Simulation summary

VWO₄ (space group Pc, #7) by r²SCAN+U+rVV10 => cell volume per atom 10.8 Å³ per atom
PbSc₂O₄ (space group Pnma, #62) by r²SCANh => cell volume per atom 12.7 Å³ per atom
Ca₄Dy₂NiAl₂O₁₁ (space group C2/m, #12), spin-paired calculation by r²SCAN => cell volume per atom 11.6 Å³ per atom
GaGeSiP (space group R3m) by r²SCAN => cell volume per atom 20.8 Å³ per atom
Ti2Mo2In (space group I4/mmm) by r²SCAN => cell volume per atom 17.0 Å³ per atom
Zn₃SiAs₂Se₂ (space group P-4m2, #115) by r²SCAN => cell volume per atom 22.1 Å³ per atom
wolframite-type scandium tantalate (space group P2/c, #13), spin-paired calculation by r²SCAN+U => cell volume per atom 11.6 Å³ per atom
Na₂Cr₃Hf₄Si₃O₂₄ (space group P-1, #2) by r²SCAN => cell volume per atom 15.6 Å³ per atom
Ta₈WRe₃Au₁₂ (space group P4/mmm, #123) by r²SCAN => cell volume per atom 17.1 Å³ per atom
ZrTi2O3 (space group P-62m) by r²SCAN+U => cell volume per atom 11.4 Å³ per atom
GeSbSe (space group C2/m, #12) by rev-vdW-DF2 => cell volume per atom 28.3 Å³ per atom
Sc₂Al₅Si (space group P4/mmm, #123) by GGA-PBEsol => cell volume per atom 16.5 Å³ per atom
Ti5C4H (space group P3m1) by r²SCAN => cell volume per atom 10.2 Å³ per atom
Be₂TeSe (space group I-42d, #122) by r²SCAN+rVV10 => cell volume per atom 19.6 Å³ per atom
ScMnCo₄Al₂ (space group I4₁/amd, #141) by r²SCAN => cell volume per atom 12.4 Å³ per atom
Mo4N3 (space group Imm2) by r²SCAN => cell volume per atom 10.9 Å³ per atom